{"formula": "Au2 K1 Te2 Tl1(11-20) slab", "sg": "P-3m1, trigonal", "case": "9.3 Å thick film", "xc": "PET-MAD-S 1.6 (machine-learned potential)", "surface energy per unit area [J/m2]": 0.2}
{"formula": "Co5 Zr1", "sg": "F-43m, cubic", "case": "neutral Co-on-Zr antisite (Co_Zr), simulation box of 24 atoms", "xc": "PBEsol+DMFT", "maximum long-time d-shell magnetic moment in the paramagnetic phase [μB]": 1.431, "maximum instantaneous local moment of a d shell [μB]": 1.816}